{"formula": "LaHCl2", "sg": "No. 160", "xc": "PBEsol+D3", "remark": "without LO-TO splitting", "ω_max(Γ) [cm⁻¹]": 1145}
{"formula": "ScPtCuZn", "sg": "I-4m2", "case": "on the lattice of ScPtPdZn", "xc": "MACE-MPA-0 (machine-learned potential)", "remark": "without LO-TO splitting", "ω_max(Γ) [cm⁻¹]": 221}
{"formula": "YInN2", "sg": "No. 122", "xc": "MACE-MPA-0 (machine-learned potential)", "remark": "without LO-TO splitting", "ω_max(Γ) [cm⁻¹]": 528}
{"formula": "MgZr3N", "sg": "No. 47", "case": "at 4 GPa", "xc": "MACE-MPA-0 (machine-learned potential)", "remark": "without LO-TO splitting", "ω_max(Γ) [cm⁻¹]": 476}
{"formula": "CoNiCu", "sg": "No. 107", "xc": "EAM (force field)", "remark": "without LO-TO splitting", "ω_max(Γ) [cm⁻¹]": 270}
{"formula": "Na2BaSiTe4", "sg": "I-42m", "case": "on the lattice of Na2BaSiSe4", "xc": "DFT (PBEsol)", "remark": "without LO-TO splitting", "ω_max(Γ) [cm⁻¹]": 387}
{"formula": "L12 ZrAl3", "sg": "No. 221", "case": "on the lattice of ZrPt3", "xc": "DFT (PBEsol)", "remark": "without LO-TO splitting", "ω_max(Γ) [cm⁻¹]": 362}
{"formula": "TaVPt6", "sg": "No. 65", "xc": "DFT (r2SCAN)", "remark": "without LO-TO splitting", "ω_max(Γ) [cm⁻¹]": 196}